Calculated properties

A two-dimensional crystal of ZrSn3Se8 [P2/m, No. 10] (2 ML) was studied in HSE06+D3, where its calculated lowest direct bandgap equals 1.342 eV.
the ordered Ga0.8Al0.2Sb (100) surface [I-4, No. 82] (9.7 Å thin film) was studied in WC, where its calculated lowest direct bandgap equals 0.865 eV. In the lab, Ga0.8Al0.2Sb (alloy, F-43m) shows a band gap of 0.94 eV (300 K, cast ingot, p-type 8.6e17 to 2.8e18 cm-3, optical).
the La3ScO6 (010) surface [Amm2, No. 38] (4.7 Å thin film) was studied in HSE12s+SOC (remark: doubtful: the cell's symmetry or starting geometry may have kept it from a lower structure), where its calculated lowest direct bandgap equals 2.183 eV.
Within HSE06@PBE, a sheet of W2SnS4Se2 [Cm] (1 layer) is found to have a calculated lowest direct bandgap of 1.005 eV.